crystal; symmetry; system; theory; remark; result
27R-silicon carbide; -; missing C atom (v_C), 3a site at x = 0, y = 0, z = 0.25, growth conditions giving the lowest defect formation energy; r²SCAN with HSE06 band edges; -; "charge-state +2 formation energy (EF at the VB maximum) 0.51 eV; charge-state +1 formation energy (EF at the VB maximum) 2.19 eV; charge-state 0 formation energy (EF at the VB maximum) 4.20 eV; charge-state -1 formation energy (EF at the VB maximum) 6.99 eV; charge-state -2 formation energy (EF at the VB maximum) 9.86 eV"
CdBeS2; I-42d; (001) surface, ending in Cd (out of CdBe) over 2 S, from the bulk band edges; DFT-HSE06; -; electron affinity (EA) 2.4 eV
LaAlO3; Cmcm; Sm on La's site, site 8e at 0.33 0 0; r²SCAN with HSE06 band edges; -; "unpaired electron count excluding 4f shells at charge +1 1; unpaired electron count excluding 4f shells at charge 0 0.00"
Mg2InGa2; P4/mbm; (210) surface, ending in half a plane of In over Ga; DFT-r2SCAN; -; specific surface energy 0.6 J/m^2
AlCu₃Se₄(101) surface; I4̄2m; top layer Se, then Cu, Se and Al; DFT-r2SCAN; -; work function Φ 6.0 eV
BiO₄Y; C2/c; neutral missing Y atom (v_Y), in the yttrium-rich limit; DFT-r2SCAN; -; "energy of formation with atoms fixed at their unrelaxed positions 16.88 eV; total magnetic moment change ΔM 1 Bohr magnetons"
Mg4VN4; P-1; (010) surface, ending in Mg over Mg and 2 N, from the bulk band edges; DFT-r2SCAN; -; valence band maximum below the vacuum level 4.0 eV
AgO₃Ru(011̄2) surface; R3̄; top layer O, then Ru; DFT-r2SCAN; -; O surface-atom displacement along the outward normal, referenced to the slab center 0.58 Å
holmium tantalate (HoTaO₄); C2/c; Ta-on-Ho antisite defect (Ta_Ho); r²SCAN with HSE06 band edges; further charges may be stable; emission bandwidth at 300 K for hole capture by a center of charge +1 0.65 eV
ordered CuInTe₁.₅S₀.₅; C2; In-on-Cu antisite defect (In_Cu); r²SCAN+rVV10 with HSE06 band edges; further charges may be stable; "charge-state transition level (2+/0) referenced to the VBM 0.81 eV; charge-state transition level (2+/0) under the CBM 0.18 eV"
Ag₃Cu₃P₂S₈; P1; N-for-S substitution (N_S), 1a site at x = 0.4, y = 0.5, z = 0.78, growth conditions giving the lowest defect formation energy; r²SCAN with HSE06 band edges; -; "charge-state 0 formation energy (EF at the VB maximum) 2.70 eV; charge-state -1 formation energy (EF at the VB maximum) 2.83 eV"
ZrHTeI; R3m; -; r²SCAN+rVV10; -; "theoretical energy band gap of an isolated layer 1.84 eV; theoretical minimum direct band gap of the monolayer 2.00 eV"
AgS₂Sc; P3̄m1; S self-interstitial (Sᵢ), under the most favorable growth conditions for the defect; r²SCAN with HSE06 band edges; -; midgap formation energy 1.82 eV
Ag₆O₈SeSi; I4₁/amd; neutral missing Si atom (v_Si), in the silicon-rich limit; DFT-r2SCAN; -; E_f 11.9 eV
K3O(NO2); I4cm; (310) surface, ending in O over half a plane of N and K, from the bulk band edges; DFT-HSE06; -; electron affinity (EA) 1.9 eV
ordered GaSb₀.₂₅As₀.₇₅(210) surface; P4̄3m; top layer half a plane of Ga, then SbAs, from the bulk band edges; r²SCAN+rVV10; -; electron affinity (EA) 4.3 eV